Within r2SCAN+rVV10, YB3O6 [P-1] is found to have an E<sub>f</sub> of -3.0 eV per atom.
Ba<sub>3</sub>GeO [R-3c] was studied in r2SCAN+rVV10, where its volume equals 30 Å3/atom.
LuHf<sub>2</sub>O<sub>5</sub>I [P2<sub>1</sub>/c] was studied in r2SCAN meta-GGA, where its K<sub>0</sub> equals 57 GPa.
BiIrSe [Pbca] was studied in HSE06 hybrid DFT, where its theoretical minimum direct band gap equals 1.39 eV.
Within r2SCAN meta-GGA, BiTcO5 [P-1] is found to have a density ρ of 5.45 g/cm³, an E<sub>hull</sub> (compound itself excluded from the hull) of -10 meV atom⁻¹ and a cohesion energy of 4.69 eV per atom.
Interstitial H in Cs4Nb4Mo3O14 [P-6] was studied in the study of a defect (r2SCAN, against HSE06's band edges), where its E<sub>form</sub> (mid-gap Fermi level, growth conditions favoring the defect) equals 1.88 eV.
MnTi<sub>2</sub>O<sub>6</sub> [Pbcn] was studied in r2SCAN+U, where its volume equals 10 Å3/atom.
Within r2SCAN meta-GGA, V<sub>17</sub>Si<sub>40</sub> [P1] (remark: the magnetic order is undecided) is found to have a largest local moment of 0.14 μ_B, a saturation magnetisation μ_0M_s of 0.02 T, a magnitude of the spin polarization at the Fermi level of 6 % and an E(lowest non-FM order) − E(FM) of 0.0 meV per magnetic atom.
Ag<sub>2</sub>CuTaS<sub>4</sub> [P-42m] was studied in HSE06 hybrid DFT, where its magnetic moment per atom equals 0.0 μB/atom.
Within r2SCAN meta-GGA, cubic perovskite lithium barium fluoride is found to have an ion-clamped dielectric constant (r²SCAN) of 2.50.
Fe<sub>2</sub>W<sub>3</sub>O<sub>12</sub> [Pbcn] (element: O) was studied in r2SCAN+U, where its energy to create one oxygen vacancy on a crystal facet equals 4.05 eV.
Within r2SCAN meta-GGA, InAlN<sub>2</sub> [Pna2<sub>1</sub>] is found to have a magnetic moment per atom of 0.0 μB/atom.
Within r2SCAN meta-GGA, Ni5Si [Cmmm] is found to have a shear modulus G of 99 GPa and an E-modulus of 259 GPa.
Within r2SCAN meta-GGA, a (11-20) slab of Nb<sub>5</sub>Ge<sub>3</sub>B [P6<sub>3</sub>/mcm] is found to have a surface energy γ of 2.1 J m⁻².
PtCd [P4/mmm] was studied in r2SCAN meta-GGA, where its density ρ equals 15.01 g/cm³ and its DOS at the Fermi level equals 0.254 per eV per atom.
Within HSE06 with spin-orbit coupling, CuIn<sub>5</sub>Se<sub>4</sub>S<sub>4</sub> [F-43m] is found to have a difference between the direct and fundamental band gaps (HSE06+SOC) of 0.11 eV and a HSE06 energy gap without minus with spin-orbit interaction of 0.01 eV.
Within r2SCAN+rVV10, the (11-20) surface of ScSBr [R3m] is found to have a surface energy γ of 0.8 J m⁻².
Within r2SCAN+rVV10, graphite monofluoride (CF) is found to have a density ρ of 3.20 g/cm³, an E<sub>hull</sub> (compound itself excluded from the hull) of 311 meV atom⁻¹ and a cohesion energy of 5.26 eV per atom. In experiments on CF (phase not stated), the density is 2.7 g/cm³.
AsTe<sub>3</sub> [R-3] was studied in r2SCAN+rVV10, where its E<sub>f</sub> equals 0.1 eV per atom.
Within r2SCAN meta-GGA, Co2Au4Al2Si [I4/mmm] is found to have an E<sub>f</sub> of -0.3 eV per atom.
CsBC<sub>8</sub> [P6<sub>3</sub>/mmc] was studied in r2SCAN meta-GGA, where its E<sub>f</sub> equals -0.1 eV per atom.
Within r2SCAN+rVV10, NaSr<sub>3</sub>Th<sub>2</sub>Cu<sub>5</sub>Si<sub>5</sub> [R3m] is found to have an E<sub>f</sub> of -0.5 eV per atom.
Within r2SCAN meta-GGA, ScHf<sub>3</sub>C<sub>4</sub> [P2/m] is found to have a K<sub>0</sub> of 183 GPa.
Li<sub>2</sub>NiO<sub>3</sub> [Fddd] was studied in r2SCAN+U, where its shear modulus G equals 95 GPa and its E-modulus equals 232 GPa.